Simulation summary

DFT-PBEsol run on Rh₆SrGeAs₃ (No. 187), neutral antisite arsenic on the rhodium sublattice (As(Rh)) (12-fold site), 33-atom simulation cell finished: density of states within about 0.4 eV of the Fermi level = 0.469 states/eV per atom
hybrid DFT (HSE06) run on V2W, (10-10) film, about 11 Å thick ({211} on the underlying cubic axes), with Cr for the outermost V finished: work function = 4.34 eV
hybrid DFT (HSE06) run on Bi2InS4I (C2/m), (010) surface, 5.9 Å film finished: calculated smallest direct gap = 1.994 eV
rVV10 run on VPtSe3Te (Pm), sheet, 2 layers finished: net moment = 0.16 μB per atom
DFT-PBEsol run on IrBa₆O₂ (No. 12), calcium-for-barium substitution (Ca(Ba)) (next to 3 O), sublattice concentration 1/18 finished: density of states within about 0.4 eV of the Fermi level = 0.659 states/eV per atom
DFT (r2SCAN) run on Sn₃Pb₄S₅Se₂ (No. 8), neutral antisite lead on the tin sublattice (Pb(Sn)) (site 3 of 3), 42-site supercell, all Δμ = 0 relative to the elemental phases finished: defect formation energy = -0.57 eV
hybrid DFT (HSE06) run on Ni₂PtFe₃, (110)-cut slab, thickness ≈ 7 Å, indices referred to the ordered cell, W substituted for the outermost Fe (remark: doubtful) finished: work function = 4.71 eV
hybrid DFT (HSE06) run on AlAgSiSe₄ (No. 82) finished: shear modulus (Hill average) = 19.74 GPa, Young's modulus (Hill average) = 49.81 GPa, elastic constant C11 = 53.12 GPa, elastic constant C12 = 19.14 GPa, elastic constant C13 = 29.81 GPa, elastic constant C33 = 51.41 GPa
rMS-RPBEl run on Rb2MgMnF6 (P4/mmm), Ag substituting for Mg, 1 in 4 (remark: not the ground state; doubtful: it includes the strain energy of another functional's geometry) finished: substitution energy = 6.00 eV
PBEsol+DMFT run on CoPt3 (Pm-3m), Au substituting for Pt, 1 in 24 finished: largest lasting moment of a d shell in the paramagnet = 1.758 μB, largest instantaneous moment of a d shell = 1.970 μB
DFT (r2SCAN) run on LaBaPSe (No. 160) finished: volume = 32.1 Å³ per atom
DFT (r2SCAN) run on AlPt₄Sc₂Si₃ (No. 115), neutral antisite silicon on the scandium sublattice (Si(Sc)), 40-site supercell, all Δμ = 0 relative to the elemental phases finished: defect formation energy = 4.30 eV
hybrid DFT (HSE06) run on Ni₂HfAs₂ (No. 164), neutral antisite hafnium on the nickel sublattice (Hf(Ni)), 30-site supercell, all Δμ = 0 relative to the elemental phases (remark: doubtful: it includes the strain energy of another functional's geometry) finished: defect formation energy = -0.12 eV
HSE06+D3(BJ) run on SnPdSe₄ (No. 10), atomically thin sheet, thickness of 3 layers finished: ionization potential = 5.74 eV
r2SCAN+D3(BJ) run on SnO₂ (stannic oxide) (No. 164), atomically thin sheet, thickness of 2 layers finished: mean electron mass = 0.31 electron masses
DFT-PBEsol run on Zn₂YGe₂ (No. 63) (remark: without LO-TO splitting) finished: top optical phonon = 225 cm⁻¹
DFT (LDA) run on RuTiSr₂O₆ (No. 225), neutral antisite titanium on the strontium sublattice (Ti(Sr)), 40-site supercell, all Δμ = 0 relative to the elemental phases (remark: doubtful: it includes the strain energy of another functional's geometry) finished: defect formation energy = 1.77 eV
hybrid DFT (HSE06) run on Rh₄Sc (No. 12), lanthanum-for-scandium substitution (La(Sc)), sublattice concentration 1/6 finished: density of states within about 0.4 eV of the Fermi level = 0.685 states/eV per atom
DFT (LDA) run on Zn₂MgS₂Te (No. 44), (1 0 0) face, 10.0 Å thick layer (remark: doubtful: it includes the strain energy of another functional's geometry) finished: surface energy = 0.49 J/m²
DFT-PBEsol run on LiTl2SbCl6 (C2/m), Ti substituting for Sb, 1 in 4 finished: net spin moment of the cell = 1 μB, largest spin moment on one atom = 0.819 μB
DFT (r2SCAN) run on ScTe₂ (No. 71) finished: bulk modulus = 52 GPa
r2SCAN+SOC run on CuAgBa₂ (No. 160), (11-20) face, 6.9 Å thick layer (remark: doubtful: it includes the strain energy of another functional's geometry) finished: surface energy = 0.52 J/m²
MGGAC run on Co3Ga (I4/mmm), (100) surface, 7.2 Å film finished: density of states within about 0.2 eV of the Fermi level = 0.531 states/eV per atom, spin polarisation near the Fermi level = -36.02 %, largest spin moment on one atom = 1.905 μB
DFT-PBEsol run on CuAu₂Ta, (110)-cut slab, around 8 angstroms thick, outermost gold swapped out for palladium finished: work function = 4.55 eV
DFT (r2SCAN) run on Ga₄As₃Bi (No. 5), sulfur-for-arsenic substitution (S(As)) (site 1 of 2), sublattice concentration 1/18 (remark: doubtful) finished: substitution energy = 0.24 eV
DFT (LDA) run on Sr2MgIr4Sb3 (P-4m2), neutral Mg interstitial, 30-atom cell finished: density of states within about 0.4 eV of the Fermi level = 0.501 states/eV per atom
DFT-PBEsol run on AlZn₂Ba (No. 160) finished: lowest optical phonon at the zone centre (negative if imaginary) = 57.06 cm⁻¹
hybrid DFT (HSE06) run on SnTiZr (No. 189), (10-10) face, 19.3 Å thick layer (remark: doubtful: it includes the strain energy of another functional's geometry) finished: surface energy = 2.07 J/m²
DFT (LDA) run on ordered Ga₀.₈Al₀.₂Sb (No. 119), neutral vacant aluminum site (Va(Al)), 50-atom simulation cell finished: calculated gap between filled and empty levels = 0.000 eV
DFT-PBEsol run on HfCu₂S₂Se (No. 12), (0 0 1) face, 6.6 Å thick layer finished: electron affinity = 3.90 eV
MACE-MPA-0 (machine-learned potential) run on Bi₂VTi₄ (No. 140) finished: bulk modulus = 80 GPa
HISS run on Ga₄Pd₃IrY₂ (No. 115), platinum-for-iridium substitution (Pt(Ir)), sublattice concentration 1/4 finished: density of states within about 0.4 eV of the Fermi level = 0.406 states/eV per atom